{"formula": "CsLa2CuSe4", "sg": "Cmcm", "case": "neutral Cs vacancy, 32-atom cell", "xc": "HSE06", "calculated maximum gap around the Fermi energy [eV]": 1.775, "calculated HOMO-LUMO energy gap ΔE_HL [eV]": 0.000}
{"formula": "Y2CN2O2", "sg": "P63/mmc", "case": "neutral O interstitial, 42-atom cell", "xc": "RS-DDH", "calculated maximum gap around the Fermi energy [eV]": 5.486, "calculated HOMO-LUMO energy gap ΔE_HL [eV]": 5.486}